compound & space group & system & functional & result \\
\hline
LuWO$_{4}$Cl & P$\bar{1}$, No. 2 & - & r2SCAN meta-GGA & electrons per atom (filled shells, O 2p) 4.8; band centre from the valence band top (filled shells, O 2p) -2.94 eV; electrons per atom (filled shells, Cl 3p) 5.5; band centre from the valence band top (filled shells, Cl 3p) -1.08 eV \\
Cu7Zn2Ga2 & Imm2 & - & r2SCAN meta-GGA & interband ε2 (3 eV) 11; interband ε2 (5 eV) 6.0 \\
Cu$_{2}$MnZrS$_{4}$ & I$\bar{4}$2m, No. 121 & - & r2SCAN meta-GGA & distance to the next valence band of its spin 0.00 eV \\
Ag3OF & C2/m & - & r2SCAN meta-GGA & absorption of a small sphere in water (400 to 700 nm) 9.9 μm²/μm³; absorption of a small sphere in water (700 to 1350 nm) 2.9 μm²/μm³ \\
Tl3Mn2PdCl9 & P-3m1 & - & r2SCAN+U+rVV10 & distance to the next valence band of its spin 0.00 eV \\
Tl$_{3}$V$_{2}$Br$_{9}$ & P6$_{3}$/mmc, No. 194 & - & r2SCAN+U+rVV10 & net magnetic moment 0.00 μB per atom \\
Sc2CoPt & P4/mmm & - & r2SCAN meta-GGA & formation energy -0.85 eV per atom \\
RbAlBr$_{4}$ & Pnma, No. 62 & - & r2SCAN+rVV10 & formation energy -1.58 eV per atom \\
Y$_{6}$SiTe$_{3}$Se$_{2}$ & C2/m, No. 12 & - & r2SCAN+rVV10 & elastic constant (C44) 59.0 GPa; elastic constant (C55) 59.0 GPa; elastic constant (C66) 44.5 GPa; elastic constant (C15) -22.3 GPa; elastic constant (C25) 22.2 GPa; elastic constant (C35) 0.4 GPa \\
Tl$_{3}$La$_{2}$HoS$_{6}$ & C2/m, No. 12 & - & r2SCAN+rVV10 shifted to the HSE06 gap & refractive index at long wavelengths 2.55; electronic permittivity 6.48; refractive index at 589 nm 2.72; birefringence at long wavelengths 0.030; birefringence at 589 nm 0.039; onset of direct absorption at 1 per μm 3.24 eV \\
Bi1 Co1 La2 Y1 & P4/mmm & - & r2SCAN+rVV10 & states at the Fermi level 0.77 per eV per atom \\
ScRhPtGa & I-4m2 & - & r2SCAN meta-GGA & plasma frequency 5.33 eV; rms Fermi velocity 8.48 ×10⁵ m/s; resistivity times mean free path 14.8 ×10⁻¹⁶ Ω m²; lowest plasma frequency 2.65 eV; highest plasma frequency 8.44 eV; resistivity times mean free path along best axis 6.02 ×10⁻¹⁶ Ω m² \\
BaSrLaBiO$_{6}$ & P222, No. 16 & - & HSE06 hybrid DFT & calculated band gap 3.56 eV \\
CoNi2Pt & I4/mmm & - & r2SCAN meta-GGA & reflectance (450 nm) 69 %; reflectance (550 nm) 67 %; reflectance (633 nm) 67 %; reflectance (650 nm) 67 % \\
alpha-P3N5 & C2/c & - & r2SCAN meta-GGA & electrons per atom (filled shells, P 3p) 1.4; band centre from the valence band top (filled shells, P 3p) -7.23 eV; electrons per atom (filled shells, N 2p) 4.3; band centre from the valence band top (filled shells, N 2p) -4.07 eV \\
K$_{2}$PbUS$_{4}$ & P2/m, No. 10 & - & r2SCAN+rVV10 & hole mass (along b) 0.88 m_e \\
HgPdIr2O6 & Cmmm & - & r2SCAN meta-GGA & width of hyperbolic range 0.04 eV; mean interband ε2 from 800 to 2500 nm 9.8 \\
Fe$_{10}$OF$_{19}$ & Amm2, No. 38 & - & r2SCAN+U & field gradient Vzz (O) -3.90 ×10²¹ V/m²; field gradient's asymmetry (O) 0.49; quadrupole coupling size (O) 2.41 MHz; highest NQR line (O) 0.694 MHz \\
ScZrPSe & R3m, No. 160 & - & r2SCAN meta-GGA & electrons per atom (filled shells, Se 4p) 4.7; band centre from the Fermi level (filled shells, Se 4p) -4.59 eV \\
MnAl$_{2}$Se$_{3}$S & P1, No. 1 & - & r2SCAN shifted to the HSE06 gap & onset of direct absorption at 1 per μm 3.59 eV; calculated onset above band gap 0.10 eV; onset of direct absorption at 10 per μm 4.02 eV; direct absorption at 589 nm 0.00 per μm; efficiency of an ideal solar cell 0.5 μm thick by direct absorption 0.9 % \\
α-Mg$_{2}$P$_{2}$O$_{7}$ & - & - & r2SCAN meta-GGA & elastic constant (C11) 245 GPa; elastic constant (C12) 85.9 GPa; elastic constant (C13) 68.0 GPa; elastic constant (C22) 211 GPa; elastic constant (C23) 71.8 GPa; elastic constant (C33) 182 GPa \\
Ca$_{2}$PtSi & Amm2, No. 38 & - & r2SCAN meta-GGA & volume 24.5 Å³ per atom \\
V$_{4}$InC$_{3}$ & P6$_{3}$/mmc, No. 194 & - & r2SCAN meta-GGA & permittivity at 633 nm (ε1) -1.5; permittivity at 633 nm (ε2) 24 \\
Zn(N$_{3}$)$_{2}$ & P2$_{1}$/c, No. 14 & - & r2SCAN+SOC & valence spin splitting 0.00 meV; valence spin splitting coefficient α 0.00 eV Å; conduction spin splitting 0.00 meV; conduction spin splitting coefficient α 0.00 eV Å \\
RbRhUSe$_{3}$ & Cmcm, No. 63 & - & r2SCAN+rVV10 & electrons per atom (filled shells, Rb 4p) 6.0; band centre from the Fermi level (filled shells, Rb 4p) -11.49 eV; electrons per atom (filled shells, Rh 4d) 8.1; band centre from the Fermi level (filled shells, Rh 4d) -2.36 eV; electrons per atom (filled shells, U 6d) 2.8; electrons per atom (filled shells, U 5f) 2.9 \\
MgHg2Se3 & Imm2 & - & GW (G0W0@r2SCAN) & calculated least direct gap 1.09 eV; quasiparticle weight at valence top 0.73; quasiparticle weight at conduction bottom 0.76; calculated band gap with spin-orbit coupling 1.01 eV; calculated least direct gap with spin-orbit coupling 1.01 eV \\
Sn$_{8}$Sb$_{4}$Te$_{3}$ & C2/m, No. 12 & 121Sb Mössbauer spectrum & r2SCAN+rVV10 & mean isomer shift against InSb -0.96 mm/s \\
pyrochlore Dy$_{2}$V$_{2}$O$_{7}$ & - & - & r2SCAN+U & Curie temperature without 4f moments 60 K; mean field temperature without 4f moments 86 K; Curie Weiss temperature without 4f moments 86 K; magnon bandwidth 59 meV; spin wave stiffness 108 meV Å²; exchange stiffness 0.69 pJ/m \\
LiBaBiS$_{3}$ & Pnma, No. 62 & - & r2SCAN meta-GGA & hole mass (along a) 0.32 m_e; hole mass (along c) 0.58 m_e; hole mass (along b) 0.71 m_e \\
MgPd$_{4}$Al$_{3}$ & P4/mmm, No. 123 & - & r2SCAN meta-GGA & interband ε2 (3 eV) 6.2; interband ε2 (5 eV) 5.6 \\
Sr$_{2}$ZnSi$_{3}$ & Fmmm, No. 69 & - & r2SCAN meta-GGA & unscreened plasma energy of free electrons 3.24 eV; least unscreened plasma energy over polarisations 2.15 eV; lowest plasmon 12.93 eV; sunlight absorbed by an opaque piece 59 %; daylight through a 10 nm film 48 %; width of hyperbolic range 0.00 eV \\
Sr$_{2}$RuCuN & P4/mmm, No. 123 & - & r2SCAN meta-GGA & unscreened plasma energy of free electrons 4.41 eV; least unscreened plasma energy over polarisations 2.29 eV; lowest plasmon 8.52 eV; plasmonic quality −ε1/ε2 at 633 nm 0.26; sunlight absorbed by an opaque piece 42 %; daylight through a 10 nm film 38 % \\